* OH-terminated amorphous SiO2 (4.1 OH nm⁻²), reaction O-[C4H12NSi]* + Ru(acac)3 → O-Ru(acac)2* + [C4H12NSi]acac (Ru(acac)3 = tris(acetylacetonato)ruthenium) at a full inhibitor layer of bis(dimethylamino)dimethylsilane (bound by SiMe2(NMe2)2 + H* → SiC4H12N* + C2H7N; 2.1 per nm²), less one molecule per cell,, 1.45 nm² supercell, gas pressure 10 Pa: transition-state theory on rev-vdW-DF2//r²SCAN+rVV10 (remark: not checked against measurements; one patch of a glass that a learned potential made; the reference layer relaxed to a lower form; the slab has a lower form; with estimated vibrations) common logarithm of the net per-site reaction rate in s⁻¹ at 150 °C, competition from other reactions ignored -35.3, common logarithm of the net per-site reaction rate in s⁻¹ at 250 °C, competition from other reactions ignored -29.5, common logarithm of the net per-site reaction rate in s⁻¹ at 350 °C, competition from other reactions ignored -25.5
* amorphous Si3N4 with surface densities of 4.3 NH2 and 4.3 NH per nm², reaction MoF6 → MoF5* + F* at a full inhibitor layer of acetic acid (bound by AcOH + NH2* → C2H3O2* + NH3; 4.3 per nm²), less one molecule per cell,, 1.16 nm² supercell, gas pressure 10 Pa: transition-state theory on rev-vdW-DF2//r²SCAN+rVV10 (remark: not checked against measurements; its edge-sharing tetrahedra may be unusually reactive; one patch of a glass that a learned potential made; the product can fall back, so it assumes a further step that takes 1 s; the slab has a lower form; with estimated vibrations) common logarithm of the net per-site reaction rate in s⁻¹ at 250 °C, competition from other reactions ignored -4.9, common logarithm of the net per-site reaction rate in s⁻¹ at 400 °C, competition from other reactions ignored -6.8, common logarithm of the net per-site reaction rate in s⁻¹ at 550 °C, competition from other reactions ignored -8.1
* OH-terminated amorphous Al2O3 (7.2 OH nm⁻²), reaction acetone → acetone* (bound by its C and its O), 1.11 nm² supercell, gas pressure 10 Pa: transition-state theory on optB88-vdW//r²SCAN+rVV10 (remark: r2SCAN+rVV10 missed its lab check on sticking probabilities; a lower path may exist; includes a surface proton's move; one patch of a glass that a learned potential made; the product can fall back, so it assumes a further step that takes 1 s; the slab has a lower form) common logarithm of the net per-site reaction rate in s⁻¹ at 150 °C, competition from other reactions ignored -7.8, common logarithm of the net per-site reaction rate in s⁻¹ at 250 °C, competition from other reactions ignored -9.2, common logarithm of the net per-site reaction rate in s⁻¹ at 350 °C, competition from other reactions ignored -10.2, common logarithm of the net per-site reaction rate in s⁻¹ at 450 °C, competition from other reactions ignored -10.9
* amorphous HfO2 with 6.7 OH per nm², reaction O-[C4H12NSi]* + HfCp2Me2 → O-Hf(C5H5)2Me* + [C4H12NSi]Me (HfCp2Me2 = bis(cyclopentadienyl)dimethylhafnium) at a full inhibitor layer of bis(dimethylamino)dimethylsilane (bound by SiMe2(NMe2)2 + H* → SiC4H12N* + C2H7N; 1.7 per nm²), 1.19 nm² cell, gas at 10 Pa: transition-state theory on HSE06-D3(BJ)//r²SCAN+rVV10 (remark: not checked against measurements; a higher saddle may lie on the way; from a constrained structure, not a true saddle; one patch of a glass that a learned potential made; with estimated vibrations) common logarithm of the net per-site reaction rate in s⁻¹ at 150 °C, competition from other reactions ignored -36.9, common logarithm of the net per-site reaction rate in s⁻¹ at 250 °C, competition from other reactions ignored -30.4, common logarithm of the net per-site reaction rate in s⁻¹ at 350 °C, competition from other reactions ignored -25.9
* bare ruthenium(0001), reaction Ru(dmbd)(CO)3 → C9H9O3Ru* + H* (by C-H scission; Ru(dmbd)(CO)3 = tricarbonyl(2,3-dimethylbutadiene)ruthenium) at a full inhibitor layer of acetylacetone (enol) (bound by Hacac → C5H7O2* + ½ H2; 2.5 per nm²), less one molecule per cell,, 1.57 nm² supercell, gas pressure 10 Pa: transition-state theory on rev-vdW-DF2//r²SCAN+rVV10 (remark: not checked against measurements; assumes that the H is carried off; the inhibitors move aside, over an unknown barrier; with estimated vibrations) common logarithm of the net per-site reaction rate in s⁻¹ at 150 °C, competition from other reactions ignored 1.3, common logarithm of the net per-site reaction rate in s⁻¹ at 250 °C, competition from other reactions ignored 0.5, common logarithm of the net per-site reaction rate in s⁻¹ at 350 °C, competition from other reactions ignored 0.0
* pristine TiN(100), reaction Ru(EtCp)2 → C14H17Ru* + H* (by C-H scission, on the surface's metal atoms; Ru(EtCp)2 = bis(ethylcyclopentadienyl)ruthenium) at a full inhibitor layer of pivalic acid (bound by tBuCOOH → C5H9O2* + ½ H2; 3.9 per nm²), 1.78 nm² supercell, gas pressure 10 Pa: transition-state theory on rev-vdW-DF2//r²SCAN+rVV10 (remark: not checked against measurements; from a constrained structure, not a true saddle; its electronic state is in doubt; the final products' energy is unknown; the reference layer relaxed to a lower form; with estimated vibrations) common logarithm of the net per-site reaction rate in s⁻¹ at 150 °C, competition from other reactions ignored -32.3, common logarithm of the net per-site reaction rate in s⁻¹ at 250 °C, competition from other reactions ignored -26.3, common logarithm of the net per-site reaction rate in s⁻¹ at 350 °C, competition from other reactions ignored -22.2
* bare W(110), reaction [S]* + Hf(NO3)4 → NO3* + [S]Hf(NO3)3* at a full inhibitor layer of butanethiol (bound by BuSH → C4H9* + S* + ½ H2; 2.7 per nm²), less one molecule per cell,, 1.48 nm² cell, gas at 10 Pa: transition-state theory on rev-vdW-DF2//r²SCAN+rVV10 (remark: not checked against measurements; an upper limit; other bonds change too; with estimated vibrations) common logarithm of the net per-site reaction rate in s⁻¹ at 150 °C, competition from other reactions ignored 4.1, common logarithm of the net per-site reaction rate in s⁻¹ at 250 °C, competition from other reactions ignored 4.0, common logarithm of the net per-site reaction rate in s⁻¹ at 350 °C, competition from other reactions ignored 4.0